Calculated properties

Crystal	Space group	Case	Functional	Remark	Result
interstitial H near the interface of amorphous Al2O3 on bixbyite In2O3(001)	-	4.9 Å into the amorphous Al2O3 from interface 2, bonded to 1 O at charge +1, bonded to 2 Al at charge -1	hybrid DFT (HSE06)	one site in one model; one charge is only metastable; this method missed its lab check; includes rebonding	mass-weighted displacement ΔQ between the charge states (+1/0) 10.2 amu^½ Å
4H-SiC	P63mc	vacancy of Si next to interstitial F, on the hexagonal site of Si, net spin 0 μB at charge +1 and 1 μB at charge 0	DFT (r2SCAN)	the same atoms are lower as another defect; the spin is unsure	mass-weighted displacement ΔQ between the charge states (+1/0) 0.69 amu^½ Å; largest displacement of an atom between the charge states (+1/0) 0.11 Å